{"formula": "CuScBiCrO6", "sg": "Cm", "xc": "PET-OMat-S (machine-learned potential)", "remark": "doubtful: the cell and its end members may not have kept one structure", "energy of mixing from CuBi2CrO6 and CuSc2CrO6 in the C2/m structure [meV/atom]": 20.73}